Computed values

## clean (110) surface of molybdenum, surface Mo atom (bonded to H and 10 Mo; level with the adsorbate-free surface's top heavy atom; one of 3 alike) beside the adsorbed product of the step NH2* → NH* + H* (earlier: NH2 is adsorbed alone), surface coverage 0.89 nm⁻²
r2SCAN ΔSCF on r2SCAN+rVV10 geometries results
remark: the product may have lower forms
core-level Mo 3d5/2 binding energy (from the Fermi level, calibrated to one measured line): 227.73 eV
core-level Mo 3d5/2 binding-energy shift (relative to the substrate's own line): -0.16 eV
initial-state part of the Mo 3d5/2 shift (relative to the substrate's own line): -0.02 eV
final-state (screening) part of the Mo 3d5/2 shift (relative to the substrate's own line): -0.14 eV